Calculated properties

The (001) surface of HfTiSi2O8 (Immm) (9.6 Å film) was studied in HISS, where its calculated energy band gap equals 3.3 eV.
Within r2SCAN, a vanadium dopant on a Nb site in Z-phase CrNbN (with 12.5% vanadium) is found to have an electronic DOS in a window of about ±0.4 eV centered on the Fermi energy of 0.387 states/eV per atom.
Within r2SCAN+D3(BJ)+SOC, RbSnInCl6 (P312) (remark: doubtful: it includes the strain energy of another functional's geometry) is found to have an E_f of -1.5 eV per atom.
Within SCAN+rVV10, a Fe dopant on a Sn site in scandium titanium tin nitride Sc₂TiSnN (P4/mmm) (with 12.5% iron) is found to have an electronic DOS in a window of about ±0.4 eV centered on the Fermi energy of 0.738 states/eV per atom, a spin polarization near EF of 2.02 % and a largest on-site spin moment of 2.534 Bohr magnetons.
Sr2NiCu (R3m) was studied in r2SCAN, where its electronic DOS in a window of about ±0.4 eV centered on the Fermi energy equals 0.666 states/eV per atom.
In₅Cu₁₀B₅Se₁₈Br₂ (P1) (far configuration) was studied in LDA, where its calculated width of the largest electronic gap close to EF equals 0.476 eV and its calculated energy of the lowest unoccupied state relative to the highest occupied state equals 0.476 eV.
the ytterbium osmium germanide Yb₄Os₇Ge₆ (Im-3m) was studied in r2SCAN, where its lattice parameter a equals 8.268 Å. In experiments on it, a = 8.288 Å (U4Re7Si6 type).
Within MS-PBEl, the (11-20) surface of CsRhSe2 (R3m) (5.8 Å film) is found to have a calculated energy band gap of 0.2 eV.
Within r2SCAN, a Sc dopant on a Ti site in rock-salt titanium nitride (Fm-3m) (with 3.7% scandium) is found to have a lattice parameter a of 4.249 Å, an average distance from the dopant site to its 6 nearest neighbors of 2.167 Å and a ΔV_atom/V_atom of 0.638 %.
Within GAM, a (0 1 0)-oriented surface of titanium tungsten nickel silicide TiWNi₂Si₂ (P2₁/m) (5.4 Å slab) is found to have an electronic DOS in a window of about ±0.2 eV centered on the Fermi energy of 0.834 states/eV per atom.
Within r2SCAN, chalcopyrite cadmium germanium phosphide (I-42d) is found to have a bulk modulus K of 74 GPa.
Within r2SCAN, ordered Sn₀.₂₅Ge₀.₇₅Te (Pm) is found to have a calculated width of the largest electronic gap close to EF of 0.461 eV and a calculated energy of the lowest unoccupied state relative to the highest occupied state of 0.461 eV.
Within SOGGA, a neutral Au-site vacancy (next to 8 Au and 6 Mg) in intermetallic Mg₂Au₄Sn (C2/m) (42-site supercell, all Δμ = 0 relative to the elemental phases) (remark: doubtful: it includes the strain energy of another functional's geometry) is found to have a formation energy E_f of 1.0 eV.
Within r2SCAN, a Sc dopant on a Zr site in zirconium titanium chromium nitride Zr₂Ti₃CrN₆ (P-1) (1-in-4 replacement) is found to have a lattice parameter a of 3.076 Å, a b-axis lattice constant of 5.293 Å, a lattice parameter c of 8.084 Å, an average distance from the dopant site to its 6 nearest neighbors of 2.209 Å and a ΔV_atom/V_atom of -0.838 %.
intermetallic LaYPt₄Ni₆ (Immm) was studied in PBEsol+DMFT, where its max. long-lived d moment (PM state) equals 0.266 Bohr magnetons, its maximum instantaneous local moment of a d shell equals 1.049 Bohr magnetons and its m*/m_band equals 1.907.
Within MS-PBEl, an intermetallic Pt₃Sn(10-10) slab (P6₃/mmc) (9.8 Å slab) (remark: doubtful: it includes the strain energy of another functional's geometry) is found to have a surface energy σ of 1.2 J/m^2.